First-principles data

compound & symmetry & method & volume per atom [Å3/atom] \\
\hline
tetragonal Ga1 Mg1 Sr1 & P4/nmm & r2SCAN & 27.7 \\
monoclinic Cm(IO$_3$)$_3$ & P2$_1$/c & r2SCAN & 16.0 \\
tetragonal As5 La8 Si1 & I$\bar{4}$ & r2SCAN+rVV10 & 27.8 \\
orthorhombic Ba1 H4 Se3 & Pmc2$_1$ & r2SCAN+rVV10 & 20.3 \\
trigonal I1 In1 O6 Sr1 & P$\bar{3}$1c & r2SCAN & 14.8 \\
monoclinic Ag2 Cl6 Mg1 & P2$_1$/c & r2SCAN+rVV10 & 23.0 \\
cubic Fe2 O7 Sc2 & Fd$\bar{3}$m & r2SCAN+U & 10.3 \\
tetragonal Hf3 Mg1 Ru4 & P4/mmm & r2SCAN & 16.4 \\